First-principles data

bixbyite In<sub>2</sub>O<sub>3</sub>(111) with a bridging hydroxyl coverage of 3.4 OH/nm², reaction O-H* + Ta(NMe2)5 → O-Ta(NMe2)4* + HNMe2 (first ligand exchange), 1.78 nm² cell; RPBE//r²SCAN+rVV10 (remark: r2SCAN+rVV10 missed its lab check on barriers; a barrierless path may exist; charge probably enters the slab's conduction band, so it's sensitive to the k-mesh and method); reverse activation energy from the adsorbed products 0.90 eV
Ga at the Σ5 (001) twist GB in bcc Mo, one solute atom per 0.99 nm²; RPBE (remark: the same calculation in r2SCAN missed its lab check); ΔE<sub>seg</sub> for the most stable segregation site, bulk Mo substitutional reference (negative = attractive) -0.51 eV
trigonal Nb<sub>2</sub>N (niobium subnitride) [P-31m], Ta<sub>i</sub> diffusion; r²SCAN; Q<sub>B</sub>(Ta, TS) from Bader charge analysis 0.26 e; local magnetic moment on Ta in the transition state 0 μ_B; relaxation volume ΔV<sub>rel</sub> at the transition state 21.5 Å3; minimum Ta-N distance at the transition state 2.09 Å; minimum Ta-Nb distance at the transition state 2.34 Å
anatase TiO2 with 3 P for Ti and 1 Li for Ti in 16 formula units, lowest arrangement found, stress-free, space group P1; r²SCAN+rVV10 (remark: not checked against measurements); average bond length at the Ti sites 1.917 Å; ECoN(Ti) 5.2; average bond length at the P sites 1.534 Å; ECoN(P) 4; average bond length at the Li sites 2.054 Å; ECoN(Li) 4.5
SiHMe3 adsorbed on α-cristobalite SiO2(101) with 4.9 F per nm², coverage 0.61 per nm², intact; r²SCAN+rVV10; closest nonbonded contact between adsorbate H and surface Si 3.12 Å
Rh_i in amorphous La<sub>2</sub>Si<sub>2</sub>O<sub>7</sub>, Fermi level at mid-gap; r²SCAN (remark: not checked against measurements; a learned potential made the glass); energetically favoured charge state 1 e
gas-phase protolysis MoO2(acac)2 + CH3OH → MoO2(CH3O)(acac) + Hacac, Hacac: acetylacetone (enol), acac: acetylacetonate; ωB97M-V//ωB97X-D3(BJ); Eckart κ(T) for the highest transition state at T = 100 °C 1; Eckart κ(T) for the highest transition state at T = 200 °C 1; Eckart κ(T) for the highest transition state at T = 300 °C 1; Eckart κ(T) for the highest transition state at T = 400 °C 1
a-Si<sub>2</sub>N<sub>2</sub>O whose surface holds 1.7 NH<sub>2</sub>, 3.4 OH and 3.4 NH per nm², Ga atom (bonded to 3 C, and to O of the surface) of intact adsorbed GaMe3, coverage 0.85 per nm²; r²SCAN on r²SCAN+rVV10 geometries (remark: one small patch, and a learned potential made the glass; the surface is metastable, as it has a lower form); Bader atomic charge q(Ga) in the electronic ground state 1.34 e; Bader charge of Ga with the core hole (hole charge included) 1.62 e; ΔN<sub>Bader</sub> of the adsorbate (core-hole state minus ground state, overestimates charge transfer) 0.13
bare Pt(111) slab, C atom (in C2H4; bonded to 2 H and C, and to Pt of the surface; one of 2 alike) of the adsorbed product of the step Et* → CH2=CH2* + H* (earlier: Et is adsorbed alone), coverage 0.94 per nm²; PBEsol ΔSCF on r²SCAN+rVV10 geometries (remark: the program warned about the relaxation's electronic state; the product may have lower forms); E<sub>B</sub>(C 1s) (E<sub>F</sub> = 0, calibrated to one experimental line) 283.40 eV
the aqueous equilibrium [La(C4H5O6)(H2O)7]²⁺ ⇌ [La(C4H4O6)(H2O)7]⁺ + H⁺, ligand, in any protonation state: L-tartrate; r²SCAN-D4/SMD//B3LYP-D4 with no outer waters and a literature proton hydration energy (remark: the same calculation in ωB97M-V/SMD missed its lab check; the method's mean absolute error on like measurements is 4.0 log units); pK_a at 25 °C -0.9
H_i at the Σ5 (310)[001] STGB in fcc Cu, one H atom per 0.20 nm² of boundary, pulled along its normal at 0 K with the lateral lattice held, 40-site bicrystal 3.6 Å across at its narrowest with boundaries 12 Å apart, strain counted from the clean bicrystal's length, tension positive; GGA-PBEsol (remark: not fully relaxed); normal component of stress at 18% extension 11.7 GPa; normal component of stress at 21% extension 11.5 GPa; normal component of stress at 24% extension 11.8 GPa
cubic BP (boron monophosphide) [F-43m], cleavage fracture on (111) planes, cut between atomic planes 1.96 Å apart, with B outermost on one side and P on the other; r²SCAN (remark: not checked against measurements); maximum traction under rigid separation 39.4 GPa; separation δ at maximum traction 0.53 Å
hexagonal Zr (zirconium) [P6<sub>3</sub>/mmc], B<sub>i</sub> diffusion, at the highest saddle for diffusion within the (001) plane, B next to 6 Zr; r²SCAN (remark: rough, from a coarse k-mesh); V<sub>rel</sub> 8.1 Å3
amorphous ternary oxide containing gallium and zinc in a mole ratio of 2 to 1, O atom (bonded to 2 Ga and 1 Zn; 2.85 Å from the defect) at interstitial H (charge -1; as H on metal; nearest metals Ga at 1.5 Å, Zn at 2.2 Å, Ga at 2.7 Å, Ga at 3.2 Å and Zn at 3.7 Å); LAK on r²SCAN geometries (remark: such values missed their lab check; a learned potential made the glass; usually not the lowest form at this charge); C_Q (e²qQ/h) of ¹⁷O 3.79 MHz
clean (0001) facet of hexagonal La<sub>2</sub>O<sub>3</sub>, band of the Hf-Cl stretch of Cl bonded to Hf (mixed with the La-O stretch of O bonded to Hf and two La; one mode per cell) at the reacting site after the step HfCl4 → HfCl3* + Cl*, 1.2 nm² cell; r²SCAN+rVV10 (remark: such values missed their lab check in r2SCAN+rVV10; other bonds also changed, which the equation doesn't show; the product may have lower forms); harmonic frequency 368 cm-1
elementary step SiH<sub>2</sub>Cl<sub>2</sub>* → SiHCl<sub>2</sub>* + H* on CoSi<sub>2</sub>(111) (Si termination) with PF<sub>3</sub> pre-adsorbed at 1.8 per nm², 1.12 nm² cell; rev-vdW-DF2 (remark: this method missed its lab check on clean surfaces' barriers; the clean surface's value is doubtful); transition-state destabilization relative to the clean surface, both energies referenced to the gas (positive = less stable) 0.17 eV
the gas-phase insertion ScBr3 + SiHCl → Sc(SiHBrCl)Br2; ωB97X-D3(BJ) (remark: a species has a lower isomer; the bond is only partly broken in the product); Hirshfeld partial charge on Sc in the reaction product 0.40 e; Hirshfeld partial charge on Si in the reaction product 0.19 e
amorphous ternary oxide containing gallium and zinc in a mole ratio of 1 to 2, O atom (bonded to 1 Ga and 2 Zn; 3.56 Å from the defect) at interstitial H (charge +1; as a hydroxyl; nearest metals Zn at 2.3 Å, Zn at 2.5 Å, Ga at 2.6 Å, Zn at 2.8 Å and Zn at 2.9 Å); LAK on r²SCAN geometries (remark: such values missed their lab check; a learned potential made the glass); C_Q (e²qQ/h) of ¹⁷O 4.36 MHz
aq. H2O2 oxidation of AlCl2(H2O)-NH2 (Al-N bond, AlN cluster model), stepwise oxidation mechanism, 3 additional explicit waters, etchant concentration 1 mol/L; DLPNO-CCSD(T)/CBS//B3LYP-D4 plus ωB97M-V/SMD solvation (remark: this method missed its lab check; the change with temperature is unreliable; B3LYP-D4 and ωB97M-V disagree, so the saddle may be misplaced; the metal has fewer neighbors than in many solids, so may react far more easily than its film; the metal may hold too few waters; ωB97M-V's barriers on metals are below measured ones); per-bond log10 TST rate (rate in s⁻¹) for 1 M etchant at T = 80 °C -13.0
substitutional Mg at the Si site 2.6 Å below the Si/Ti-terminated Ti<sub>5</sub>Si<sub>3</sub>(0001) surface; rev-vdW-DF2 (remark: run without spin, though it may be magnetic); height h of Mg above the top atoms of the bare surface -2.54 Å; Δr(Mg) relative to the lattice site 0.08 Å; closest magnesium–titanium contact distance 2.68 Å; closest magnesium–silicon contact distance 2.87 Å; q<sub>Bader</sub>(Mg) 1.29 e; maximum host-atom displacement Δr<sub>max</sub> 0.15 Å
H–Ge(100)(2×1) with one Ge–H bond per dimer atom, band of the N-C stretch of CH2 bonded to C and N (mixed with the C-C stretch of CH3 bonded to C; the lower in wavenumber of 2 such; one mode per cell) at the reacting site after the step Ge-H* + Hf(NEtMe)4 → Ge-NEtMe* + HfH(NEtMe)3, 1.3 nm² cell; rev-vdW-DF2 (remark: the product may have lower forms); average length of the stretching bonds 1.464 Å
amorphous In-Ga oxide (In:Ga = 1:1), In atom (bonded to 6 O at 2.15 to 2.26 Å), defect-free, quenched sample 6; HSE06 on r²SCAN geometries (remark: such values missed their lab check, which had only other elements; a learned potential made the glass); C_Q (e²qQ/h) of ¹¹⁵In 220 MHz
cubic Y2O3 [Ia-3], N on O's site next to Si on Y's site, charge -1, spin 1/2, on the Y site with 6 O at a mean 2.28 Å, about C1 symmetry, nucleus: O with 1 Si at 1.69 Å and 3 Y at 2.50 to 2.78 Å, 2.62 Å from the atom with the most spin; HSE (remark: this charge is never the stable one); principal component of A(¹⁷O) with the smallest absolute value -31.2 MHz; intermediate-magnitude principal value of the ¹⁷O hyperfine tensor -31.8 MHz; ¹⁷O HFC principal value A<sub>ii</sub> (greatest in magnitude) -37.6 MHz; core spin-polarisation contribution to A<sub>iso</sub>(¹⁷O) 0.79 MHz
the second intermediate in the aqueous cleavage of the Y-O bond of YCl2(H2O)-OY(OH)2(H2O) (a cluster model of Y2O3) by H3PO4, 3 further explicit waters, etchant at 1 mol/L, a path on which the metal first binds the new group; at this point: with the bond whole and a new group other than water on the metal; B3LYP-D4/C-PCM; distance between the central Y and the leaving O 2.247 Å
an O vacancy with added NH near the interface of orthorhombic Hf0.5Zr0.5O2(100) on amorphous Al2O3, 0.0 Å into the amorphous Al2O3 from interface 1; HSE (remark: one site in one model; a lower structure may be missing; the passivant doesn't stay bonded at the defect; not checked against measurements); dissociation energy into the defect plus a free NH radical (positive if bound), charge +2 conserved 1.74 eV; binding energy (positive if bound) relative to a free NH radical (Fermi level at the VBM of orthorhombic Hf0.5Zr0.5O2) 5.01 eV
zinc-blende gallium(III) antimonide [F-43m], O<sub>Sb</sub> defect, charge +1, atom: Ga with 1 O at 2.02 Å and 3 Sb at 2.67 to 2.75 Å, 2.0 Å from the defect; r²SCAN ΔSCF (remark: such values missed their lab check, which had only other elements; one k-point can split like atoms by about 0.3 eV); binding-energy shift of the Ga 2p photoemission peak from its position in the defect-free material 0.58 eV; initial-state Ga 2p binding-energy shift with respect to the pristine crystal 0.40 eV; core-hole screening component of the gallium 2p XPS chemical shift vs. the defect-free crystal 0.18 eV
clean amorphous HfO<sub>2</sub> with adsorbed OH, coverage 0.84 per nm², intact; RPBE-D3//r²SCAN+rVV10 (remark: not checked against measurements; one small patch, and a learned potential made the glass); electronic adsorption energy ΔE<sub>ads</sub>, exothermic negative -1.83 eV
gaseous SiH2(NEt2)2, name: bis(diethylamino)silane (BDEAS); G0W0@ωB97X-D3(BJ)//ωB97X-D3(BJ); binding energy of occupied level 13 counted down from the HOMO, degenerate levels counted once 16.0 eV; binding energy of occupied level 14 counted down from the HOMO, degenerate levels counted once 16.5 eV; binding energy of occupied level 15 counted down from the HOMO, degenerate levels counted once 17.5 eV; binding energy of occupied level 16 counted down from the HOMO, degenerate levels counted once 19.0 eV; binding energy of occupied level 17 counted down from the HOMO, degenerate levels counted once 19.6 eV
trigonal Pt<sub>2</sub>Al<sub>3</sub> [P-3m1], freestanding NW (wire axis ∥ [0001], D = 0.97 nm), 24 atoms per repeat, as Al14Pt10; r²SCAN (remark: this method missed its lab check on elements' work functions); work function 4.67 eV
rutile TiO2 [P42/mnm], Al on Ti's site next to Mg on Ti's site, charge -3, atom: O with 1 Ti at 1.79 Å, 1 Al at 1.87 Å and 1 Mg at 2.03 Å, 1.9 Å from the defect; r²SCAN ΔSCF (remark: such values missed their lab check); binding-energy shift of the O 1s photoemission peak from its position in the defect-free material -0.20 eV; initial-state O 1s binding-energy shift with respect to the pristine crystal -0.63 eV; core-hole screening component of the oxygen 1s XPS chemical shift vs. the defect-free crystal 0.43 eV
the reaction Al(CH3)2(Cp)* → Al(CH3)(Cp)* + CH3* on Al-terminated Ni2Al3(10-11); harmonic transition-state theory on optB88-vdW//rev-vdW-DF2 (remark: the same calculation in rev-vdW-DF2 missed its lab check on barriers); 300 °C reverse rate constant per site at unit coverages, log10(k/s⁻¹) 7.6; log10 of the reactive sticking coefficient at 300 °C 0.0
the second intermediate in the aqueous cleavage of the Ge-Ge bond of Ge(GeH3)(OH)2-GeH3 (a cluster model of germanium) by F⁻, 4 further explicit waters, etchant at 1 mol/L, associative path; at this point: with the bond broken and a new group on the center; B3LYP-D4/C-PCM; germanium–germanium separation along the bond to the leaving group 4.127 Å; new Ge–F bond length 1.794 Å; bond angle between the newly attached and departing groups 148 °